r2SCAN+rVV10 run on bare Cu(111), MoCl5 adsorbed on a full inhibitor layer of acetylacetone (enol) (bound by Hacac → C5H7O2* + ½ H2; 2.7 per nm²), 1.48 nm² cell (remark: the inhibitors move aside, over an unknown barrier) finished: shortest distance from the molecule's Cl to the surface's Cu = 2.40 angstrom, shortest distance from the molecule's Mo to the surface's Cu = 2.72 angstrom, Δz of the precursor's Mo from the undisturbed layer's top heavy atom, positive above it = -1.3 angstrom, total Bader charge of the adsorbed molecule = -1.53 e